* the reaction Ru(CH2CHCH2)2(cod)(g) + 6 HCHO(g) → Ru(s) + 7 C2H2(g) + 6 CO(g) + 10 H2(g), cod: 1,5-cyclooctadiene: RPBE//rev-vdW-DF2 (remark: this method missed its lab check, putting depositions too far uphill) ΔEel for the reaction 16.73 eV, reaction free energy at 200 °C with each gas at 1 bar 2.99 eV, reaction free energy at 300 °C with each gas at 1 bar 0.66 eV, reaction free energy at 400 °C with each gas at 1 bar -1.71 eV
* reaction Rh(CH2CHCHCH2)Cp(g) + 18 HCOOH(g) → Rh(s) + 27 CO(g) + 29/2 H2(g) + 9 H2O(g): optB88-vdW//rev-vdW-DF2 (remark: this method missed its lab check, putting depositions too far uphill) ΔEel for the reaction 25.85 eV, reaction free energy at 200 °C with each gas at 1 bar 0.11 eV, reaction free energy at 300 °C with each gas at 1 bar -4.33 eV, reaction free energy at 400 °C with each gas at 1 bar -8.79 eV
* reaction MoO2Br2(g) + 3 SiH4(g) → Mo(s) + SiBr2(g) + 2 SiH3OH(g) + 2 H2(g): r2SCAN+rVV10//rev-vdW-DF2 (remark: this method missed its lab check, putting depositions too far uphill) ΔEel for the reaction -0.83 eV, reaction free energy at 200 °C with each gas at 1 bar -1.44 eV, reaction free energy at 300 °C with each gas at 1 bar -1.60 eV, reaction free energy at 400 °C with each gas at 1 bar -1.76 eV
* reaction Ir(C2H4)2Cp(g) + 23/2 H2(g) → Ir(s) + 9 CH4(g): rev-vdW-DF2 (remark: this method missed its lab check, putting depositions too far uphill) ΔEel for the reaction -10.79 eV, reaction free energy at 200 °C with each gas at 1 bar -7.52 eV, reaction free energy at 300 °C with each gas at 1 bar -7.19 eV, reaction free energy at 400 °C with each gas at 1 bar -6.82 eV